First-principles data

an O dangling bond (backed by one Hf) with added H near the interface of amorphous HfO2 on monolayer MoS2, 2.0 Å into the amorphous HfO2 from interface 1 by r2SCAN+rVV10 (remark: one site in one model; a lower structure may be missing; not checked against measurements) → binding energy (positive if bound) relative to interstitial H 5.4 Å into the amorphous HfO2 (Fermi level at the VBM of monolayer MoS2) 0.27 eV, binding energy (positive if bound) relative to interstitial H 5.4 Å into the amorphous HfO2 (Fermi level at mid-gap of monolayer MoS2) 1.12 eV, binding energy (positive if bound) relative to interstitial H 5.4 Å into the amorphous HfO2 (Fermi level at the CBM of monolayer MoS2) 1.12 eV